Formula	Space group	Theory	Compression modulus [GPa]
Co7Pd6	R-3m	r2SCAN meta-GGA	194